Simulation summary

According to r2SCAN, RbVO2(SO4) (P212121) has a ν of the strongest IR band of 580 cm^-1, an absolute infrared intensity of the most intense band of 1433 km/mol, a total infrared intensity of 7980 km/mol and a maximum polar-mode LO frequency ωLO of 1311 cm^-1.

At the r2SCAN+rVV10 and r2SCAN level, monoclinic C12H22CaO14 (C2, #5) shows a ν of the strongest IR band of 2994 cm^-1, an absolute infrared intensity of the most intense band of 3682 km/mol, a total infrared intensity of 27823 km/mol and a maximum polar-mode LO frequency ωLO of 3496 cm^-1.

According to r2SCAN, cubic double perovskite Ba2O6WZn has a ν of the strongest IR band of 299 cm^-1, an absolute infrared intensity of the most intense band of 3875 km/mol, a total infrared intensity of 10484 km/mol and a maximum polar-mode LO frequency ωLO of 699 cm^-1.

According to r2SCAN+rVV10 and r2SCAN, monoclinic BaSr5Te6 (C2/m, #12) has a ν of the strongest IR band of 117 cm^-1, an absolute infrared intensity of the most intense band of 518 km/mol, a total infrared intensity of 1853 km/mol and a maximum polar-mode LO frequency ωLO of 164 cm^-1.

At the r2SCAN level, Dy2Se3 (Pnma) shows a ν of the strongest IR band of 142 cm^-1, an absolute infrared intensity of the most intense band of 341 km/mol, a total infrared intensity of 1333 km/mol and a maximum polar-mode LO frequency ωLO of 211 cm^-1.

According to r2SCAN+rVV10 and r2SCAN, trigonal In2Mg2Te5 (P-3m1, #164) has a ν of the strongest IR band of 189 cm^-1, an absolute infrared intensity of the most intense band of 1249 km/mol, a total infrared intensity of 2332 km/mol and a maximum polar-mode LO frequency ωLO of 235 cm^-1.

According to r2SCAN, trigonal BBa2BrO3 (P-3m1, #164) has a ν of the strongest IR band of 1208 cm^-1, an absolute infrared intensity of the most intense band of 3067 km/mol, a total infrared intensity of 4561 km/mol and a maximum polar-mode LO frequency ωLO of 1278 cm^-1.

According to r2SCAN, Be4TeO7 (F-43m) has a ν of the strongest IR band of 730 cm^-1, an absolute infrared intensity of the most intense band of 3598 km/mol, a total infrared intensity of 10485 km/mol and a maximum polar-mode LO frequency ωLO of 1022 cm^-1.